First-principles data

r2SCAN meta-GGA run on Ti₅Ru₆ (Immm, orthorhombic) finished: unit-cell edge length a = 4.283 Å, unit-cell parameter b = 6.074 Å, c-axis length = 12.75 Å, theoretical density = 8.465 g/cm³, ⟨d_NN⟩ = 2.588 Å, minimum distance from Ru to its nearest neighbors = 2.553 Å
SevenNet-l3i5 (machine-learned potential) run on Au₁₂In₃Sn (P4/mmm, tetragonal) (remark: without LO-TO splitting) finished: highest phonon wavenumber at q = 0 (without LO–TO splitting) = 119 cm^-1
DFT (PBEsol) run on Sr₂FeCuO₄ (C2/m, monoclinic), at 3 GPa finished: net magnetization = 0.00 Bohr magnetons per atom
DFT (PBEsol) run on In3AsSb2 (Cm) finished: DOS within ~0.2 eV of E_F = 0.398 states/eV per atom
rev-vdW-DF2 run on AuGaP₂Se₆ (P-31c, trigonal) finished: atomic volume = 23.5 Å³ per atom
HSE06 hybrid DFT run on ordered RbMg₀.₅Cd₀.₅F₃ (Fm-3m, cubic) finished: unit-cell edge length a = 8.510 Å, theoretical density = 4.544 g/cm³, ⟨d_NN⟩ = 2.233 Å, minimum distance from Rb to its nearest neighbors = 3.011 Å, d_max from Rb to its first coordination shell = 3.011 Å
r2SCAN meta-GGA run on W₃TaB₄ (Amm2, orthorhombic), +2% biaxial strain in the (100) plane finished: unit-cell edge length a = 6.122 Å, unit-cell parameter b = 3.259 Å, c-axis length = 8.697 Å, theoretical density = 14.85 g/cm³, ⟨d_NN⟩ = 2.096 Å, minimum distance from W to its nearest neighbors = 2.336 Å
MACE-MPA-0 (machine-learned potential) run on AgZn2GaS4 (Aem2) finished: E_f = -0.64 eV atom⁻¹
DFT-LDA run on ordered V₃Al₀.₅Ga₀.₅ (Amm2, orthorhombic) finished: DOS within ~0.2 eV of E_F = 0.772 states/eV per atom
HSE06 hybrid DFT run on ordered Mg₀.₅Hg₀.₅S (Cm, monoclinic), -1% biaxial strain in the (001) plane finished: unit-cell edge length a = 13.46 Å, unit-cell parameter b = 4.074 Å, c-axis length = 7.116 Å, theoretical density = 4.987 g/cm³, ⟨d_NN⟩ = 2.470 Å, minimum distance from Hg to its nearest neighbors = 2.554 Å
DFT (PBEsol) run on Ru₄Cu (Immm, orthorhombic), -1.2% biaxial strain in the (001) plane finished: DOS within ~0.2 eV of E_F = 0.989 states/eV per atom, energy difference ΔE with respect to the unstrained lattice = 7.326 meV per atom, mean biaxial stress (tension positive) = -7.571 GPa
HSE06 hybrid DFT run on TaNb2Ni2Al7 (Cm) finished: DOS within ~0.4 eV of E_F = 0.375 states/eV per atom